a-SiO2 with an OH site density of 4.1 sites/nm², (cyclopentadienyl)tris(dimethylamido)hafnium adsorbed on a full inhibitor layer of octylphosphonic acid (bound by OctPO3H2 + OH* → PC8H18O3* + H2O; 4.1 per nm²), less one molecule per cell,, surface cell area 1.45 nm²
functional: ωB97M-V//r2SCAN+rVV10
remark: not checked against measurements; one patch of a glass that a learned potential made; the reference layer relaxed to a lower form; the slab has a lower form
molecular adsorption energy (negative if bound): -1.01 eV

bare tungsten(110), MoCl5 adsorbed on a full inhibitor layer of butanal (bound by butanal → C4H7O* + ½ H2; 4.0 per nm²), less one molecule per cell,, surface cell area 1.48 nm²
functional: r2SCAN+rVV10
remark: not checked against measurements; the inhibitors move aside, over an unknown barrier
molecular adsorption energy (negative if bound): -4.65 eV

bare ruthenium(0001), H2O adsorbed on a full inhibitor layer of CF3COOH (bound by CF3COOH → C2O2F3* + ½ H2; 6.3 per nm²), surface cell area 1.57 nm²
functional: RPBE//r2SCAN+rVV10
remark: r2SCAN+rVV10 missed its lab check on layers' densities and losses
molecular adsorption energy (negative if bound): -0.01 eV

clean TiN (100) facet, tris(cyclopentadienyl)lanthanum adsorbed on a full inhibitor layer of butanethiol (bound by BuSH → C4H9S* + ½ H2; 5.6 per nm²), less one molecule per cell,, surface cell area 1.78 nm²
functional: r2SCAN+rVV10
remark: not checked against measurements; the reference layer relaxed to a lower form
molecular adsorption energy (negative if bound): -0.83 eV

chlorinated (-111) face of monoclinic-phase HfO2 with 2.3 singly coordinated and 6.9 bridging Cl ligands per nm², MoF6 adsorbed, surface cell area 1.31 nm²
functional: HSE06-D3(BJ)//r2SCAN+rVV10
remark: not checked against measurements; includes the strain of a crowded layer
molecular adsorption energy (negative if bound): -0.41 eV

bare copper(111), bis(acetylacetonato)dicarbonylruthenium adsorbed, surface cell area 1.48 nm²
functional: r2SCAN+rVV10
remark: the adsorbed molecule has a nearly broken bond
molecular adsorption energy (negative if bound): -1.90 eV

bare molybdenum(110), Mo(CO)6 adsorbed on a full inhibitor layer of 3-hexyne (bound by hexyne → C6H9* + ½ H2; 3.3 per nm²), less one molecule per cell,, surface cell area 1.54 nm²
functional: optB88-vdW//r2SCAN+rVV10
remark: not checked against measurements
molecular adsorption energy (negative if bound): -0.59 eV

β-Si3N4(0001) with 6.0 OH and 6.0 NH per nm², carrying the product of O-H* + Ru(EtCp)(dmpd) → O-Ru(EtCp)* + Hdmpd, H2 adsorbed, surface cell area 1.50 nm²
functional: optB88-vdW//r2SCAN+rVV10
remark: not checked against measurements; includes a rearrangement of the surface; the reference surface relaxed to a lower form; the slab has a lower form
molecular adsorption energy (negative if bound): -0.54 eV

a-Al2O3 with an OH site density of 7.2 sites/nm², bis(acetylacetonato)dioxomolybdenum adsorbed on a full inhibitor layer of (dimethylamino)trimethylsilane (bound by SiMe3(NMe2) + H* → SiC3H9* + C2H7N; 2.7 per nm²), less one molecule per cell,, surface cell area 1.11 nm²
functional: r2SCAN+rVV10
remark: not checked against measurements; crowded by its periodic images; one patch of a glass that a learned potential made; the slab has a lower form
molecular adsorption energy (negative if bound): -1.57 eV

bare Pt(111), tricarbonyl(trimethylenemethane)ruthenium adsorbed on a full inhibitor layer of butylphosphonic acid (bound by BuPO3H2 → PC4H10O3* + ½ H2; 4.8 per nm²), less one molecule per cell,, 1.67 nm² cell
functional: r2SCAN+rVV10
remark: not checked against measurements; the reference layer relaxed to a lower form
molecular adsorption energy (negative if bound): -0.77 eV

amorphous MoO3 with 4.1 OH per nm² (a model of molybdenum's native oxide), H2 adsorbed on a full inhibitor layer of ethanol (bound by EtOH + OH* → C2H5O* + H2O; 3.4 per nm²), 1.46 nm² cell
functional: HSE06-D3(BJ)//r2SCAN+rVV10
remark: r2SCAN+rVV10 missed its lab check on layers' densities and losses; one patch of a glass that a learned potential made
molecular adsorption energy (negative if bound): -0.15 eV

AlN(0001), with NH2 on three in four of the top Al atoms and NH3 on the rest, carrying the product of N-H* + MoO2(acac)2 → N-MoO(OH)(acac)2*, H2 adsorbed, surface cell area 1.00 nm²
functional: rev-vdW-DF2//r2SCAN+rVV10
remark: not checked against measurements; the polar slab has an unscreened field; the precursor's own reaction is doubtful; the reference surface relaxed to a lower form
molecular adsorption energy (negative if bound): -0.13 eV

hydroxylated rutile SnO2(110), with 4.7 terminal OH and 4.7 bridging OH per nm², tricarbonyl(trimethylenemethane)ruthenium adsorbed on a full inhibitor layer of (dimethylamino)trimethylsilane (bound by SiMe3(NMe2) + H* → SiC3H9* + C2H7N; 2.3 per nm²), less one molecule per cell,, 1.29 nm² cell
functional: r2SCAN+rVV10
remark: not checked against measurements; sensitive to the slab's thickness
molecular adsorption energy (negative if bound): -0.71 eV

wurtzite-type CoO(0001) surface with a bridging OH coverage of 5.7 nm⁻² (model of the native oxide of Co), dicarbonyl(cyclopentadienyl)(ethyl)ruthenium adsorbed, surface cell area 1.40 nm²
functional: optB88-vdW//r2SCAN+rVV10
remark: not checked against measurements; this method nearly closes the oxide's gap
molecular adsorption energy (negative if bound): -0.80 eV

H-covered Co(0001) (1 ML, fcc sites), bis(ethylcyclopentadienyl)ruthenium adsorbed, surface cell area 0.84 nm²
functional: RPBE//r2SCAN+rVV10
remark: not checked against measurements; crowded by its periodic images
molecular adsorption energy (negative if bound): 0.33 eV